DFT-r2SCAN predicts that gallium replacing silicon at the carbon-core 90° Shockley partial basal dislocation in silicon carbide (P63mc) (4H polytype, Burgers vector 1/3⟨1-100⟩, line along ⟨11-20⟩, glide plane (0001), core structure: glide set, with the single-period reconstruction, one defect per 12.3 Å of line) (remark: this method missed its lab check in Si) has a defect–dislocation interaction energy at defect charge q = -1, with attraction counted as positive of 0.49 eV and a defect–dislocation interaction energy at defect charge q = 0, with attraction counted as positive of 0.81 eV. DFT-PBEsol predicts that Ti diffusion along the Σ11 [1-10] symmetric tilt boundary with a (113) boundary plane in fcc Cu (remark: the same calculation in r2SCAN missed its lab check) has a segregation energy relative to the most stable site in bulk Cu (negative = favourable) of -0.18 eV. DFT-r2SCAN predicts that the (101) surface plane of vanadium trialuminide (I4/mmm) (D022 structure, 17.0 Å slab, with a stepped cut in a cell of 4.89 × 7.21 Å at 74°, for the V atom 1.64 Å below the outermost atom) (remark: r2SCAN probably overstates the clean faces' magnetism) has a net Bader charge of 0.13 e, a minimum V-Al distance of 2.606 Å and a local magnetic moment of 1.12 μB. ωB97M-V/SMD//B3LYP-D4 predicts that the intermediate in the aqueous cleavage of the Si-O bond of Si(OH)3-OH by F⁻ (no further explicit waters, etchant at 1 mol/L, associative path; at this point: adduct) has a Wiberg bond order (WBO) of the silicon–oxygen bond to the leaving group of 0.68, an IAO charge on the central Si atom of 1.91 e, an IAO charge on the leaving O of -0.94 e and a Wiberg bond order (WBO) of the new silicon–fluorine bond of 0.44. r2SCAN+rVV10 gives a single Ni adatom on Ru(0001) under 1.5% of biaxial compression (remark: not checked against measurements) an adatom migration barrier for hopping in the most favorable direction of 0.229 eV. PBEsol on HSE06 geometries gives a pair made of Zr replacing Si and an interstitial Li atom (Zr_Si–Li_i) in alpha-quartz silica (P3221) (charge 0, spin 1/2, about C2 symmetry, nucleus: Zr with 4 O at 1.95 to 2.08 Å, part of the defect and with the most spin) (remark: hardly checked against measurements for such a metal; much of the isotropic part may be the PAW potential's error; the isotropic part is numerically unsure by about 3 MHz; the orbital term is left out, and may be large; the isotropic part lacks core polarization) an a_iso(⁹¹Zr) of -302 MHz. BEEF-vdW on rev-vdW-DF2 geometries gives an ordered monolayer of the phosphonic acid C6H7O3P (R-PO(OH)2 → RPO3H* + ½ H2, R = phenyl) on bare Ag(111) (4.63 molecules per nm², 2 per cell) (remark: not checked against measurements) an average reaction energy per adsorbate (uncoated surface and gas as reference, negative = favourable) of -0.94 eV and a bare-substrate work function of 4.65 eV. DD-r2SCAN predicts that a pair made of F replacing O and F replacing O (F_O–F_O) in bixbyite scandia (in its lowest form at each charge) (remark: the pair may not be bound; not checked against measurements) has an E(+2/0) - E_VBM of 5.59 eV, a pressure coefficient of ε(+2/0) − EV of 7 meV/GPa and a pressure dependence of the (+2/0) level depth below EC, d(EC − ET)/dP of 2 meV/GPa. r2SCAN+rVV10 gives an unsupported 10-cation-layer (111) slab cleaved from ferroelectric o-Hf0.5Zr0.5O2 (Pca21) (polar axis c, Hf and Zr in alternate planes, with 4 H2O taken up on each face and 1 × (H⁺ taken off on the positive face and H⁺ added on the negative face) per 45 Å² cell) (remark: not checked against measurements) an expansion (+) or contraction (−) of the 1–2 cation layer spacing relative to bulk (numbering starts at the face the polarization points toward) of -0.5 %, an expansion (+) or contraction (−) of the 2–3 cation layer spacing relative to bulk (numbering starts at the face the polarization points toward) of -0.3 %, an expansion (+) or contraction (−) of the 3–4 cation layer spacing relative to bulk (numbering starts at the face the polarization points toward) of -0.1 %, an expansion (+) or contraction (−) of the 4–5 cation layer spacing relative to bulk (numbering starts at the face the polarization points toward) of 0.0 %, an expansion (+) or contraction (−) of the 5–6 cation layer spacing relative to bulk (numbering starts at the face the polarization points toward) of 0.0 % and an expansion (+) or contraction (−) of the 6–7 cation layer spacing relative to bulk (numbering starts at the face the polarization points toward) of 0.0 %. B3LYP-D4/C-PCM with no outer waters predicts that [Bi(C3H4N2)2(H2O)6]3+ in water (distorted dodecahedral, singlet, ligand bound by 2 ring N, protonated at ring N ×2; ligand, in any protonation state: pyrazole) has a shortest bond length from Bi to the ligand's ring N of 2.394 Å, a longest bond length from Bi to the ligand's ring N of 2.400 Å, a d_min(Bi–OH2) of 2.499 Å and a longest Bi–water bond distance of 2.687 Å. DFT-HSE06 gives V_Si near the fully strained Si0.5Ge0.5/Si(001) heterointerface (2.0 Å into the Si from interface 1, at a site bonded to 4 Si) (remark: one site in one model; this method missed its lab check) a Fermi contact coupling of 29Si at the atom carrying the most spin, charge state -1 of -390.1 MHz. TASK on r2SCAN+rVV10 geometries gives HfS2 (P-3m1) with Re replacing 4.17% of the Hf atoms, i.e. 6.2×10²⁰ Re atoms per cm³ (bulk layered crystal, periodic array of neutral dopants, at the undoped r2SCAN+rVV10 lattice, no spin-orbit coupling) (remark: not checked against measurements; one dopant per cell can't show mixed charge states) a number of free carriers each dopant contributes to the host bands of 0.00.